Calculated properties

formula	system	functional	remark	diffusion barrier of the Ti_RuV_Ru pair along [2-1-10] [eV]	diffusion barrier of the Ti_RuV_Ru pair along [01-10] [eV]	activation energy for migration of the Ti interstitial or interstitialcy along [2-1-10] [eV]	activation energy for migration of the Ti interstitial or interstitialcy along [01-10] [eV]
Ti diffusion along the coincidence interface of Ru(0001) with Si-terminated 3C-SiC(111)	4:3 lattice match, 30° rotation, strains of 1.4% and 1.4% in SiC	RPBE	the same calculation in r2SCAN missed its lab check; an idealized interface	2.38	2.38	1.66	1.66